{"compound": "InTe", "system": "freestanding sheet", "method": "HSE06", "electron affinity χ [eV]": 3.5}
{"compound": "AlNbN2Br2", "space_group": "Pm", "method": "PBE+D3(BJ)", "incompressibility [GPa]": 56}
{"compound": "NiSi", "system": "thin film exposing the (001) face, about 11 Å thick, with Pt for the outermost Ni", "method": "optB88-vdW", "DOS within ~0.2 eV of EF [states/eV per atom]": 0.353}
{"compound": "Si3As3N", "space_group": "P63/m", "system": "(0001) surface, 9.6 Å film", "method": "PET-MAD-S 1.6 (machine-learned potential)", "surface formation energy [J/m2]": 0.1}
{"compound": "ordered Sn0.5Si0.25Ge0.25O2", "space_group": "Immm", "method": "PBEsol", "remark": "doubtful: it includes the strain energy of another functional's geometry", "mixing energy relative to SnGeO4 and SnSiO4 in the Cmmm structure [meV per atom]": 3.316}
{"compound": "ScInSi2O7", "space_group": "C2", "system": "N at the O position (site 3 of 4), 1 in 21", "method": "PBEsol", "net spin magnetization integrated over the cell [μ_B]": 1, "largest single-site spin moment (m_max) [μ_B]": 0.470}
{"compound": "Hf3ZrO8", "space_group": "Pmm2", "system": "Y substituting for Hf (site 2 of 2), 1 in 6", "method": "PBEsol", "unit cell dimension a [Å]": 3.589, "b-axis length [Å]": 7.227, "c lattice constant [Å]": 5.150, "⟨dNN⟩ (dopant site, 4-fold coordination) [Å]": 2.238, "change in average atomic volume [%]": 2.449}
{"compound": "2H-WS2", "space_group": "P6_3/mmc", "system": "under +2% of biaxial strain in the (0001) plane", "method": "LDA (VWN)", "computed largest eigenvalue gap in the neighborhood of the Fermi level [eV]": 0.792, "computed HOMO-LUMO gap [eV]": 0.792, "observed": "unstrained WS2 (2H, P63/mmc): band gap = 1.4 eV (bulk, indirect)"}